DFT results

Within r²SCAN ΔSCF on r²SCAN+rVV10 geometries, a C atom (bonded to O and Co, and to Cu of the surface; one of 4 alike) of intact adsorbed Co2(CO)8 on pristine copper (111) substrate (coverage 1.14 × 10¹⁴ cm⁻²) (remark: not checked against measurements; at best metastable, as a reacted form is lower) is found to have a core-level C 1s binding-energy shift (relative to C bonded to O and Co in gaseous Co2(CO)8, a mean over 6 such atoms, after adding the adsorbate-free surface's work function) of -3.12 eV, an initial-state part of the C 1s shift (relative to C bonded to O and Co in gaseous Co2(CO)8, a mean over 6 such atoms, after adding the adsorbate-free surface's work function) of -0.09 eV and a final-state (screening) part of the C 1s shift (relative to C bonded to O and Co in gaseous Co2(CO)8, a mean over 6 such atoms, after adding the adsorbate-free surface's work function) of -3.03 eV.

A C atom (in a molecule with no bond to the surface; bonded to 2 H, O and C; one of 2 alike) of intact adsorbed SiHMe(OEt)2 on (101) face of alpha-cristobalite SiO₂ carrying 4.9 hydroxyls per square nanometre as single silanols (coverage 0.61 × 10¹⁴ cm⁻²) was studied in r²SCAN ΔSCF on r²SCAN+rVV10 geometries (remark: not checked against measurements), where its core-level C 1s binding-energy shift (relative to C bonded to 2 H, O and C in gaseous SiHMe(OEt)2) equals 0.20 eV, its initial-state part of the C 1s shift (relative to C bonded to 2 H, O and C in gaseous SiHMe(OEt)2) equals 0.87 eV and its final-state (screening) part of the C 1s shift (relative to C bonded to 2 H, O and C in gaseous SiHMe(OEt)2) equals -0.67 eV.